DFT results

formula	space group	case	method	remark	result
bixbyite indium oxide	-	vacancy-vacancy pair (V_O–V_O), net spin 1 μB at charge +3 and 0 μB at charge +2, in a metastable form at charge +3	HISS	one charge is never the lowest (negative U); the pair isn't bound at some charges; this method missed its lab check	(3+/2+) level relative to the valence band maximum 1.86 eV; (3+/2+) level's depth below the conduction band minimum 1.68 eV
alpha-Al2O3	R-3c	N on O's site, charge +5, N relaxed off the site, like an interstitial beside a vacancy, no free-carrier scattering, 1e20 defects/cm³, averaged over directions	HSE06 (partly with r²SCAN force constants) + T-matrix and Boltzmann transport	the same calculation in r2SCAN missed its lab check on dopants that give free carriers; the defect's scattering is probably a little low	kL (T = 300 K, boundary scattering length 20 nm) 8.87 W m⁻¹ K⁻¹; kL (T = 300 K, boundary scattering length 100 nm) 13.3 W m⁻¹ K⁻¹; kL (T = 300 K, boundary scattering length 1000 nm) 19.6 W m⁻¹ K⁻¹
cubic boron arsenide	-	substitutional zinc impurity at the boron site, in the growth that favours it most, with chemical potentials relative to the elements of -0.67 eV for Zn and -0.24 eV for B	r²SCAN with HSE06 band edges	not checked against measurements	formation energy in the 0 charge state with the Fermi level at the valence band maximum 2.47 eV; formation energy in the -1 charge state with the Fermi level at the valence band maximum 2.72 eV; defect formation enthalpy with the Fermi energy at midgap 1.81 eV
In-substituted Al0.83Sc0.17N in the layered hexagonal phase, kept flat, with In at 2.08% cation-site occupancy	-	stress-free, one quasi-random Al39Sc8InN48 cell	r²SCAN+rVV10	not checked against measurements	a-axis lattice constant 3.369 angstrom; cell length c 4.233 angstrom
HfO2 (polar orthorhombic Pca2₁) doped with Eu on 12.5% of the cation sublattice and charge-balanced by vacancies on 3.12% of O sites	-	stress-free, one quasi-random Hf28Eu4O62 cell	HSE	not checked against measurements; 4f levels left out	calculated Eg (counting any defect levels) 5.4 eV
gas-phase dissociation InCl3(PMe3)⁻ → InCl3⁻ + PMe3	-	-	ωB97M-V//ωB97X-D3(BJ)	not checked against measurements	0 K dissociation energy 0.39 eV
SrRuO3/t-PbTiO3 (P4mm)/SrRuO3 (001) junction with RuO2-terminated electrodes at zero bias (short circuit)	-	17 cation planes thick, ending in PbO, cubic perovskite SrRuO3 strained to fit the film, abrupt single-domain model, with Ba in place of all the outermost cations at its top interface, polarized toward the top interface	RPBE on r²SCAN+rVV10 geometries	not checked against measurements; carriers spilled into the film in r2SCAN+rVV10, so barriers and fields reflect a pinned band edge, not the interface	electric field in the film perpendicular to the interfaces (positive in the polarisation direction) -3.8 MV/cm
gas-phase reaction TiCl(OMe)3 → TiCl(OMe)2 + OMe	-	-	a collision-limit estimate on r²SCAN-D4//PBE0-D3(BJ)	not checked against measurements	upper-bound log10 k(p→∞) at 200 °C, with k in s⁻¹ -24.0; upper-bound log10 k(p→∞) at 300 °C, with k in s⁻¹ -16.4; upper-bound log10 k(p→∞) at 400 °C, with k in s⁻¹ -11.0
Σ3 [1-10] (774)_1/(558)_2 asymmetric tilt boundary in a bcc W bicrystal	-	-	RPBE	the same calculation in r2SCAN missed its lab check	interfacial energy of the grain boundary 2.213 J m⁻²
transition state in the aqueous cleavage of the Ga-O bond of Ga(OH)2(H2O)-OSn(OH)3 (a cluster model of an oxide of In, Ga, Zn or Sn, such as IGZO or ITO) by water	-	3 further explicit waters, in pure water, hydrolysis; at this point: Ga-O breaks	B3LYP-D4/C-PCM	-	internuclear distance of the scissile Ga–O bond to the leaving group 2.465 angstrom; imaginary frequency (absolute value) 44 cm-1
chlorinated rutile TiO2(110), with 2.6 terminal Cl and 2.6 bridging Cl per nm²	-	etch step *TiCl2 + HCl(g) → *TiCl2-Cl + H (on 1 O) (HCl splitting its H-Cl bond), at a site where one Ti atom starts bonded to O at 1.83, O at 1.84, O at 1.96, O at 2.01, Cl at 2.47, Cl at 2.50 Å, 1.15 nm² cell	r²SCAN+rVV10	includes the strain of a crowded layer; sensitive to the slab's thickness; the saddle covers only a later part of the step	Ti-Cl separation at the saddle point (bond formed in the reaction) 2.85 angstrom; chlorine-hydrogen distance in the transition-state geometry, for the bond that breaks 1.39 angstrom; lower bound on the barrier's imaginary frequency along the reaction coordinate at the transition state 305 cm-1
In-Zn-O in the amorphous phase (In:Zn at. ratio 1:1)	-	O atom (bonded to 4 In; 2.81 Å from the defect) at interstitial H (charge +1; as a hydroxyl; nearest metals In at 2.6 Å, Zn at 2.6 Å, In at 2.7 Å, In at 2.9 Å and In at 3.0 Å)	LAK on r²SCAN geometries	such values missed their lab check; a learned potential made the glass; includes a lasting rearrangement of the glass	¹⁷O quadrupolar coupling constant C_Q 2.87 MHz
surface reaction cyclo[CH2CHCHCHCH2CHCHCH](ads) → cyclo[CCHCH2CHCHCHCH2CH](ads) + H(ads) on Rh(111)	-	-	rev-vdW-DF2	-	C–H distance in the transition state, breaking bond 1.62 angstrom; transition-state imaginary-mode wavenumber with immobile slab atoms, sign dropped 787 cm-1; transition-state net Bader charge of the adsorbate -0.28 e; zero-point vibrational energy correction to the forward reaction barrier -0.16 eV
dried amorphous SiO2 with strained, exposed Si sites, 1.4 free OH/nm² and adsorbed N2H4	-	coverage 0.69 per nm², intact	HSE06-D3//r²SCAN+rVV10	the same calculation in r2SCAN+rVV10 missed its lab check; one small patch, and a learned potential made the glass; the surface is metastable, as it has a lower form	binding energy to the surface (negative if bound) -1.74 eV
titanium monosilicide	Pnma, No. 62	(100) face, outer planes as cut: Si/Ti/Ti/Si at depths of 0.0/0.9/1.8/2.7 Å, axes: 6.5 × 3.6 × 5.0 Å	RPBE//rev-vdW-DF2	not checked against measurements	γ_surf 2.4 J m⁻²
Cs2 Cu5 Se4	Cmcm, No. 63	r2SCAN structure, axes a < c < b	LAK	-	G/A (ballistic) across (111) 0.252 ×10¹⁵ S/m²
wurtzite GaN co-doped with Mg (8.33% of cation sites) and Ti (8.33% of cation sites)	-	(0001) film at -2% biaxial strain, one quasi-random Ga40Mg4Ti4N48 cell	r²SCAN+rVV10	-	(Z*11 + Z*22)/2 of N, mean, with axis 3 along c -2.65 e; mean c-axis Born effective charge of N -2.83 e
amorphous InGaZnO4 of low density (5.24 g/cm³)	-	O atom (bonded to 2 In and 1 Zn; 2.53 Å from the defect) at interstitial H (charge -1; as H on metal; nearest metals Zn at 1.6 Å, Zn at 1.7 Å, Ga at 2.7 Å, Zn at 3.1 Å and In at 3.1 Å)	r²SCAN	such values missed their lab check; a learned potential made the glass; usually not the lowest form at this charge	¹⁷O quadrupolar coupling constant C_Q 6.24 MHz; electric-field-gradient (EFG) asymmetry η 0.13
the gas-phase dissociative ionization e⁻ + InCl3(NHMe2) → InCl3⁺ + HNMe2 + 2 e⁻	-	-	r²SCAN-D4//ωB97X-D3(BJ)	not checked against measurements	thermodynamic threshold (T = 0 K) 12.28 eV
Si(100)-(2×1), with one H on each dimer atom	-	etch step (*Ge)(*Si)(*SiH)SiF + HF(g) → (*Si)(*SiH)SiF2 + *GeH (HF breaking the Si-Ge back bond; Ge in place of one of the site's Si neighbours), 1.18 nm² cell	r²SCAN+rVV10	not checked against measurements	adsorption energy of the reactant in the initial state, negative when bound -0.38 eV; reaction energy referenced to the separated reactants -0.72 eV
dissociation of adsorbed Al(CH3CH(CH2)CH3)Cl2 into adsorbed AlCl2 and adsorbed CH3CH(CH2)CH3 on Al/Co-terminated CoAl(110)	-	-	optB88-vdW//rev-vdW-DF2	the same calculation in rev-vdW-DF2 missed its lab check; no saddle, as the path falls straight to the products	energy of the highest point on the proposed path relative to the adsorbed reactant 0.23 eV; highest energy on the proposed pathway, relative to the vapour-phase reactant -1.83 eV
Ga-Zn-O in the amorphous phase (Ga:Zn at. ratio 2:1)	-	O atom (bonded to 1 Ga and 2 Zn; to 1 Ga and 3 Zn without the defect; 2.58 Å from the defect) at interstitial H (charge +1; as a hydroxyl; nearest metals Ga at 2.4 Å, Ga at 2.5 Å, Zn at 2.8 Å, Zn at 2.9 Å and Zn at 3.3 Å)	r²SCAN	not checked against measurements; a learned potential made the glass; includes a lasting rearrangement of the glass; without the cell's charged background, about 0.2 eV higher per unit of positive charge; with the core hole its sign may differ	initial-state chemical shift of the O 1s binding energy from its mean in the defect-free film -0.80 eV; O 1s binding energy shift in the initial-state approximation, relative to the same atom without the defect -0.52 eV
wurtzite ZnO with Mg on 25% of the cation sites	-	stress-free, one quasi-random Zn36Mg12O48 cell, uniform polarization reversal through the layered hexagonal structure	GGA-PBEsol	the same calculation in r2SCAN+rVV10 missed its lab check; real films switch at far lower fields	intrinsic switching field from the maximum slope of the energy path, forward 14.1 MV/cm; Ec,int from the path's maximum slope, backward direction 14.2 MV/cm
HfO2 (polar orthorhombic Pca2₁) doped with Ca on 3.12% of the cation sublattice and charge-balanced by vacancies on 1.56% of O sites	-	(001) film at -1% biaxial strain, one quasi-random Hf31CaO63 cell	HSE06 on r²SCAN+rVV10 geometries	not checked against measurements	calculated Eg (counting any defect levels) 5.2 eV